According to RPBE ΔSCF on r2SCAN+rVV10 geometries, a surface Co atom (bonded to 7 Si, and to Cl of the adsorbate; 0.5 Å below the adsorbate-free surface's top heavy atom) beside reacted ZrCl4 (split into Cl3Zr (on Co and Si) and Cl (on Co and Si)) on Si-terminated bare CoSi2(111) surface (outermost trilayer Si-Co-Si) (coverage 0.91 per nm²) (remark: its lab check passed, but had no case like this; its calibration, in a metal, may not carry over; other products may be lower) has a core-level Co 2p3/2 binding energy (from the Fermi level, calibrated to one measured line) of 778.33 eV.
According to PBEsol ΔSCF on r2SCAN+rVV10 geometries, a surface Co atom (bonded to H and 9 Co; level with the adsorbate-free surface's top heavy atom; one of 3 alike) beside reacted SiH2I2 (split into SiH (on Co), H (on Co) and 2 × I (on Co)) on clean Co(0001) (coverage 1.19 per nm²) (remark: its lab check passed, but had no case like this; its calibration, in a metal, may not carry over; other products may be lower; about the mean of a spin-split line) has a core-level Co 2p3/2 binding energy (from the Fermi level, calibrated to one measured line) of 778.17 eV.
At the HSE06 ΔSCF on r2SCAN+rVV10 geometries level, a Co atom (bonded to 6 O) of gaseous tris(acetylacetonato)cobalt (Co(acac)3) (isolated molecule) (remark: its calibration, in a metal, may not carry over; functionals disagree widely; less sure for a transition metal in a compound) shows a core-level Co 2p3/2 binding energy (from the vacuum level, calibrated to one measured line) of 787.88 eV.
At the RPBE ΔSCF on r2SCAN+rVV10 geometries level, a Co atom (bonded to 6 C, and to 2 Al and 2 Ru of the surface) of intact adsorbed CoCp2 on bare (110) face of RuAl (coverage 1.00 per nm²) (remark: its lab check passed, but had no case like this; partly dissociated, with a bond stretched by over 18%; its calibration, in a metal, may not carry over; at best metastable, as a reacted form is lower; less sure for a transition metal in a compound) shows a core-level Co 2p3/2 binding energy (from the Fermi level, calibrated to one measured line) of 778.63 eV.
According to HSE06 ΔSCF on r2SCAN+rVV10 geometries, a Co atom (bonded to 3 C and N, and to Si of the surface) of intact adsorbed Co(CO)3(NO) on bare Si(100), with buckled dimers (p(2×2)) (coverage 0.85 per nm²) (remark: its lab check passed, but had no case like this; its calibration, in a metal, may not carry over; less sure for a transition metal in a compound) has a core-level Co 2p3/2 binding energy (from the vacuum level of the adsorbate-free surface, calibrated to one measured line) of 785.35 eV.
At the r2SCAN ΔSCF on r2SCAN+rVV10 geometries level, a Co atom (in a molecule with no bond to the surface; bonded to 5 C and Co; one of 2 alike) of intact adsorbed dicobalt hexacarbonyl tert-butylacetylene on amorphous SiO2 with a surface OH density of 4.1 nm⁻² (coverage 0.69 per nm²) (remark: its lab check passed, but had no case like this; one small patch, and a learned potential made the glass; the surface is metastable, as it has a lower form; its calibration, in a metal, may not carry over; less sure for a transition metal in a compound) shows a core-level Co 2p3/2 binding energy (from the vacuum level of the adsorbate-free surface, calibrated to one measured line) of 786.21 eV.